We ran r2SCAN+rVV10 on Mg$_{2}$HgCdSe$_{4}$ [I$\bar{4}$2m, No. 121] and found that its zz component of the Hg electric-field-gradient tensor in its principal axis system is -1.87 ×10²¹ V/m² and its EFG asymmetry parameter η at the Hg site is 0.00.
When Ba$_{2}$SrTe$_{3}$ [P$\bar{3}$m1, No. 164] is calculated with HSE06 + spin-orbit coupling, the intrinsic Seebeck coefficient at 900 K with DOS scattering is -290 μV/K.
When ZnGa$_{4}$As$_{4}$S [R3m, No. 160] is calculated with DFT (r2SCAN), the root-mean-square displacement of Zn along one axis at 298 K is 0.108 Å, the root-mean-square displacement of Ga along one axis at 298 K is 0.094 Å, the root-mean-square displacement of As along one axis at 298 K is 0.088 Å and the root-mean-square displacement of S along one axis at 298 K is 0.091 Å.
When a molybdenum atom occupying a vanadium lattice site in YVO$_{4}$ [I4$_{1}$/amd, No. 141] (in the growth limit that most favours this defect) is calculated with r2SCAN with HSE06 band edges (remark: further charges may be stable), the E$_{f}$(q = +1, E$_{F}$ = E$_{VBM}$) is -3.14 eV and the E$_{f}$(q = 0, E$_{F}$ = E$_{VBM}$) is 0.33 eV.
When P63/mmc CuScO2(11-20) on P-4m2 AlGaAs2(001) [zincblende (100)] is calculated with r2SCAN+rVV10, the work of separation per unit area is 1.70 J m⁻² and the interfacial dipole shift is -2.38 eV.
When Cs$_{3}$AuSe$_{2}$ [R$\bar{3}$c, No. 167] is calculated with r2SCAN+rVV10, the magnitude of e²qQ/h at the Au site is 712 MHz and the max. NQR freq. (Au) is 356 MHz.
When MoFeNi$_{14}$ [P4/mmm, No. 123] is calculated with r2SCAN + spin-orbit coupling, the magnetocrystalline anisotropy constant is 0.56 MJ/m³, the magneto-crystalline anisotropy energy E$_{MCA}$ is 0.047 meV per magnetic atom, the magnetic anisotropy field H$_{K}$ is 1.9 T, the dimensionless magnetic hardness (κ) is 1.15 and the theoretical (BH)_max is 107 kJ/m³.
We ran r2SCAN + spin-orbit coupling on Fe$_{6}$AlSi [P4/mmm, No. 123] and found that its magnetocrystalline anisotropy constant is 0.14 MJ/m³, its magneto-crystalline anisotropy energy E$_{MCA}$ is 0.014 meV per magnetic atom, its magnetic anisotropy field H$_{K}$ is 0.20 T, its dimensionless magnetic hardness (κ) is 0.24 and its theoretical (BH)_max is 251 kJ/m³.
When Mn$_{2}$Co$_{5}$SnB$_{2}$ [P4/mbm, No. 127] is calculated with r2SCAN + spin-orbit coupling, the m$_{L}$(Mn) with spins along the c direction is 0.013 μB, the m$_{L}$(Sn) with spins along the c direction is 0.006 μB and the orbital moment per Mn atom (M ∥ a) is 0.014 μB.
When La$_{2}$CoCu [P2$_{1}$/m, No. 11] is calculated with DFT (r2SCAN), the mean spins by Hirshfeld partitioning (Co) is 1.17 μB.
When In2CrVO6 [R3] is calculated with r2SCAN + spin-orbit coupling, the magnetocrystalline anisotropy constant is -0.17 MJ/m³ and the magneto-crystalline anisotropy energy E$_{MCA}$ is -0.060 meV per magnetic atom.
When a vacancy on the arsenic sublattice in B3 AlAs is calculated with r2SCAN with HSE06 band edges, the charge-state transition level (+1/+2) referenced to the VBM is 0.25 eV and the charge-state transition level (+1/+2) under the CBM is 1.84 eV.
We ran r2SCAN+U shifted to the HSE06 gap on Na$_{2}$CeYF$_{8}$ [I$\bar{4}$m2, No. 119] and found that its RI (long-wavelength limit) is 1.45, its ε$_{∞}$ is 2.10, its RI at 589 nm is 1.45, its double refraction at long wavelengths is 0.010, its birefringence at 589 nm is 0.011 and its Abbe coefficient is 110.
When a neutral vacancy on the titanium sublattice in La$_{4}$Ti$_{3}$O$_{12}$ [R$\bar{3}$, No. 148] (Wyckoff position 6c at (0, 0, 0.42), Ti-rich limit) is calculated with DFT (r2SCAN), the defect formation enthalpy ΔH$_{f}$ is 13.37 eV.
We ran HSE06 + spin-orbit coupling on the junction between GaAs$_{0.875}$P$_{0.125}$ and AlP$_{0.8125}$Sb$_{0.1875}$, (001) orientation, at the in-plane lattice constant of AlP$_{0.8125}$Sb$_{0.1875}$ (remark: the electron barrier from the first layer into the second and hole barrier from the first layer into the second missed their lab checks) and found that its conduction band lineup (AlP$_{0.8125}$Sb$_{0.1875}$ measured from GaAs$_{0.875}$P$_{0.125}$) is -0.294 eV.
We ran DFT (r2SCAN) on Ho$_{2}$Be$_{2}$SiO$_{7}$ [P$\bar{4}$2$_{1}$m, No. 113] and found that its refractive index n$_{⊥}$ for polarisation normal to c is 1.880 and its n (E ∥ c) is 1.837.